Simulation summary

Ti2WCo6Ni3 (R3m) / HSE06 hybrid DFT / calculated band gap: 0.00 eV
Ni3Te4 (#166), at 10 GPa / WC / calculated band gap: 0.00 eV